First-principles data

low-density a-InGaZnO4 model with ρ = 4.75 g·cm⁻³, Zn atom (bonded to 3 O and 1 H; to 3 O without the defect; 1.87 Å from the defect) at interstitial H (charge -1; as H on metal; nearest metals In at 1.9 Å, Zn at 1.9 Å, In at 2.3 Å, Ga at 3.1 Å and In at 3.3 Å) / r²SCAN (remark: not checked against measurements; a learned potential made the glass; usually not the lowest form at this charge; includes a lasting rearrangement of the glass; without the cell's charged background, about 0.2 eV higher per unit of positive charge; with the core hole its sign may differ) / initial-state Zn 1s binding energy relative to the average for zinc in the defect-free film: 0.22 eV / initial-state Zn 1s core-level binding energy shift relative to the same atom in the defect-free structure: -0.60 eV
amorphous In-Ga-Zn oxide (In:Ga:Zn = 2:1:1), Zn atom (neighbours O at 1.91, 1.92, 1.94 and 2.04 Å; nearest metal Zn at 2.86 Å; 2.08 Å from the defect) at an O vacancy (charge +2; the missing O was bonded to 3 In and 1 Zn; nearest metals Zn at 2.1 Å, In at 2.2 Å, In at 2.8 Å, In at 2.9 Å and Ga at 3.1 Å) / r²SCAN (remark: not checked against measurements; a learned potential made the glass; includes a lasting rearrangement of the glass; without the cell's charged background, about 0.2 eV higher per unit of positive charge; with the core hole its sign may differ) / initial-state Zn 1s binding energy relative to the average for zinc in the defect-free film: 0.48 eV / initial-state Zn 1s core-level binding energy shift relative to the same atom in the defect-free structure: 0.77 eV
amorphous In-Ga-Zn-O (In:Ga:Zn = 2:1:3), Zn atom (neighbours O at 1.90, 1.98 and 1.98 Å; H at 1.76 Å; nearest metal Zn at 2.99 Å; 1.76 Å from the defect) at an O vacancy holding one H (charge -1; as H on metal; the missing O was bonded to 2 In and 2 Zn; nearest metals Zn at 1.9 Å, In at 1.9 Å, Zn at 2.3 Å, In at 2.6 Å and Zn at 3.7 Å) / r²SCAN (remark: not checked against measurements; a learned potential made the glass; it may ionize in a larger cell; metals trap two of the electrons, and in HSE06 such forms are almost never as stable as charge +1; without the cell's charged background, about 0.2 eV higher per unit of positive charge; with the core hole its sign may differ) / initial-state Zn 1s binding energy relative to the average for zinc in the defect-free film: 0.80 eV / initial-state Zn 1s core-level binding energy shift relative to the same atom in the defect-free structure: 0.67 eV
amorphous In-Ga-Zn-O (In:Ga:Zn = 5:1:6), Zn atom (bonded to 4 O; 3.15 Å from the defect) at an O vacancy holding one H (charge -1; as H on metal; the missing O was bonded to 1 In, 1 Ga and 1 Zn; nearest metals In at 1.7 Å, In at 2.0 Å, In at 2.3 Å, Zn at 2.3 Å and Zn at 3.7 Å) / r²SCAN (remark: not checked against measurements; a learned potential made the glass; the structure isn't a minimum in HSE06; metals trap two of the electrons, and in HSE06 such forms are almost never as stable as charge +1; without the cell's charged background, about 0.2 eV higher per unit of positive charge; with the core hole its sign may differ) / initial-state Zn 1s binding energy relative to the average for zinc in the defect-free film: 0.42 eV / initial-state Zn 1s core-level binding energy shift relative to the same atom in the defect-free structure: -0.01 eV
gallium zinc oxide (amorphous, 1 Ga per 5 Zn), Zn atom (bonded to 3 O and 1 H; to 4 O without the defect; 1.90 Å from the defect) at an O vacancy holding one H (charge +1; as H on metal; the missing O was bonded to 4 Zn; nearest metals Zn at 1.8 Å, Zn at 1.9 Å, Zn at 1.9 Å, Zn at 2.7 Å and Ga at 3.8 Å) / r²SCAN (remark: not checked against measurements; a learned potential made the glass; without the cell's charged background, about 0.2 eV higher per unit of positive charge; with the core hole its sign may differ) / initial-state Zn 1s binding energy relative to the average for zinc in the defect-free film: 1.06 eV / initial-state Zn 1s core-level binding energy shift relative to the same atom in the defect-free structure: 0.89 eV
amorphous In-Ga-Zn-O (In:Ga:Zn = 1:1:4), Zn atom (bonded to 4 O; to 5 O without the defect; 3.02 Å from the defect) at an O vacancy holding one H (charge +1; as H on metal; the missing O was bonded to 4 Zn; nearest metals Zn at 2.0 Å, Zn at 2.0 Å, Zn at 2.0 Å, Zn at 3.0 Å and Zn at 3.4 Å) / r²SCAN (remark: not checked against measurements; a learned potential made the glass; without the cell's charged background, about 0.2 eV higher per unit of positive charge; with the core hole its sign may differ) / initial-state Zn 1s binding energy relative to the average for zinc in the defect-free film: -0.13 eV / initial-state Zn 1s core-level binding energy shift relative to the same atom in the defect-free structure: 0.33 eV
amorphous In-Ga-Zn-O (In:Ga:Zn = 1:3:2), Zn atom (bonded to 4 O; 2.36 Å from the defect) at an O vacancy holding one H (charge -1; as H on metal; the missing O was bonded to 3 Ga; nearest metals Ga at 1.4 Å, In at 2.1 Å, Zn at 2.4 Å, Ga at 3.3 Å and Ga at 3.4 Å) / r²SCAN (remark: not checked against measurements; a learned potential made the glass; metals trap two of the electrons, and in HSE06 such forms are almost never as stable as charge +1; without the cell's charged background, about 0.2 eV higher per unit of positive charge; with the core hole its sign may differ) / initial-state Zn 1s binding energy relative to the average for zinc in the defect-free film: 0.12 eV / initial-state Zn 1s core-level binding energy shift relative to the same atom in the defect-free structure: 0.07 eV
amorphous In-Ga-Zn-O (In:Ga:Zn = 1:1:2), Zn atom (neighbours O at 1.97, 2.03 and 2.11 Å; H at 1.64 Å; nearest metal Zn at 2.77 Å; 1.64 Å from the defect) at interstitial H (charge -1; as H on metal; nearest metals Zn at 1.6 Å, Zn at 1.9 Å, Zn at 2.6 Å, Ga at 2.8 Å and Zn at 3.2 Å) / r²SCAN (remark: not checked against measurements; a learned potential made the glass; usually not the lowest form at this charge; without the cell's charged background, about 0.2 eV higher per unit of positive charge; with the core hole its sign may differ) / initial-state Zn 1s binding energy relative to the average for zinc in the defect-free film: 1.01 eV / initial-state Zn 1s core-level binding energy shift relative to the same atom in the defect-free structure: 0.37 eV
amorphous In-Ga-Zn-O (In:Ga:Zn = 1:2:1), Zn atom (bonded to 4 O; 3.49 Å from the defect) at an O vacancy holding one H (charge -1; as H on metal; the missing O was bonded to 1 In, 1 Ga and 1 Zn; nearest metals In at 2.0 Å, Zn at 2.1 Å, Ga at 2.6 Å, Ga at 3.2 Å and Zn at 3.5 Å) / r²SCAN (remark: not checked against measurements; a learned potential made the glass; metals trap two of the electrons, and in HSE06 such forms are almost never as stable as charge +1; includes a lasting rearrangement of the glass; without the cell's charged background, about 0.2 eV higher per unit of positive charge; with the core hole its sign may differ) / initial-state Zn 1s binding energy relative to the average for zinc in the defect-free film: 0.05 eV / initial-state Zn 1s core-level binding energy shift relative to the same atom in the defect-free structure: 0.05 eV
amorphous In-Ga-Zn oxide (In:Ga:Zn = 2:1:2), Zn atom (bonded to 4 O; 3.26 Å from the defect) at an O vacancy (charge +2; the missing O was bonded to 1 Ga and 3 Zn; nearest metals Ga at 2.1 Å, Zn at 2.2 Å, Zn at 2.3 Å, Zn at 2.7 Å and Zn at 3.2 Å) / r²SCAN (remark: not checked against measurements; a learned potential made the glass; includes a lasting rearrangement of the glass; without the cell's charged background, about 0.2 eV higher per unit of positive charge; with the core hole its sign may differ) / initial-state Zn 1s binding energy relative to the average for zinc in the defect-free film: 0.05 eV / initial-state Zn 1s core-level binding energy shift relative to the same atom in the defect-free structure: 0.29 eV
indium zinc oxide (amorphous, 1 In per 5 Zn), Zn atom (bonded to 4 O; 1.98 Å from the defect) at an O vacancy (charge +2; the missing O was bonded to 4 Zn; nearest metals Zn at 2.0 Å, Zn at 2.4 Å, Zn at 2.4 Å, Zn at 2.5 Å and Zn at 3.2 Å) / r²SCAN (remark: not checked against measurements; a learned potential made the glass; includes a lasting rearrangement of the glass; without the cell's charged background, about 0.2 eV higher per unit of positive charge; with the core hole its sign may differ) / initial-state Zn 1s binding energy relative to the average for zinc in the defect-free film: 0.25 eV / initial-state Zn 1s core-level binding energy shift relative to the same atom in the defect-free structure: 0.34 eV
gallium zinc oxide (amorphous, 1 Ga per 1 Zn), Zn atom (with a share of the trapped electrons; neighbours O at 1.99, 2.00 and 2.06 Å; nearest metal Ga at 2.43 Å; 1.84 Å from the defect) at an O vacancy (charge 0; the missing O was bonded to 2 Ga and 1 Zn; nearest metals Ga at 1.4 Å, Zn at 1.8 Å, Ga at 2.1 Å, Ga at 3.3 Å and Zn at 3.3 Å) / r²SCAN (remark: not checked against measurements; a learned potential made the glass; with the core hole its sign may differ) / initial-state Zn 1s binding energy relative to the average for zinc in the defect-free film: 0.65 eV / initial-state Zn 1s core-level binding energy shift relative to the same atom in the defect-free structure: 0.57 eV
amorphous In-Ga-Zn-O (In:Ga:Zn = 4:2:3), Zn atom (bonded to 4 O; 2.92 Å from the defect) at an O vacancy holding one H (charge -1; as H on metal; the missing O was bonded to 3 In and 1 Zn; nearest metals In at 1.9 Å, In at 2.2 Å, In at 2.2 Å, In at 2.4 Å and Zn at 2.9 Å) / r²SCAN (remark: not checked against measurements; a learned potential made the glass; it may ionize in a larger cell; metals trap two of the electrons, and in HSE06 such forms are almost never as stable as charge +1; without the cell's charged background, about 0.2 eV higher per unit of positive charge; with the core hole its sign may differ) / initial-state Zn 1s binding energy relative to the average for zinc in the defect-free film: -0.35 eV / initial-state Zn 1s core-level binding energy shift relative to the same atom in the defect-free structure: 0.27 eV
indium zinc oxide (amorphous, 1 In per 3 Zn), Zn atom (bonded to 3 O; to 4 O without the defect; 2.98 Å from the defect) at interstitial H (charge -1; as a hydroxyl; nearest metals In at 2.3 Å, Zn at 2.4 Å, Zn at 2.6 Å, In at 2.7 Å and Zn at 2.7 Å) / r²SCAN (remark: not checked against measurements; a learned potential made the glass; it may ionize in a larger cell; metals trap two of the electrons, and in HSE06 such forms are almost never as stable as charge +1; without the cell's charged background, about 0.2 eV higher per unit of positive charge; with the core hole its sign may differ) / initial-state Zn 1s binding energy relative to the average for zinc in the defect-free film: 0.78 eV / initial-state Zn 1s core-level binding energy shift relative to the same atom in the defect-free structure: 0.50 eV
amorphous In-Ga-Zn-O (In:Ga:Zn = 1:3:6), Zn atom (bonded to 4 O and 1 H; to 4 O without the defect; 1.71 Å from the defect) at interstitial H (charge -1; as H on metal; nearest metals Zn at 1.6 Å, Zn at 1.7 Å, Ga at 2.3 Å, Zn at 2.8 Å and In at 3.1 Å) / r²SCAN (remark: not checked against measurements; a learned potential made the glass; usually not the lowest form at this charge; without the cell's charged background, about 0.2 eV higher per unit of positive charge; with the core hole its sign may differ) / initial-state Zn 1s binding energy relative to the average for zinc in the defect-free film: 0.07 eV / initial-state Zn 1s core-level binding energy shift relative to the same atom in the defect-free structure: -0.31 eV
indium zinc oxide (amorphous, 1 In per 1 Zn), Zn atom (bonded to 4 O and 1 H; to 4 O without the defect; 1.84 Å from the defect) at interstitial H (charge -1; as H on metal; nearest metals Zn at 1.7 Å, Zn at 1.8 Å, In at 2.2 Å, Zn at 3.3 Å and Zn at 3.3 Å) / r²SCAN (remark: not checked against measurements; a learned potential made the glass; usually not the lowest form at this charge; includes a lasting rearrangement of the glass; without the cell's charged background, about 0.2 eV higher per unit of positive charge; with the core hole its sign may differ) / initial-state Zn 1s binding energy relative to the average for zinc in the defect-free film: 0.31 eV / initial-state Zn 1s core-level binding energy shift relative to the same atom in the defect-free structure: 0.07 eV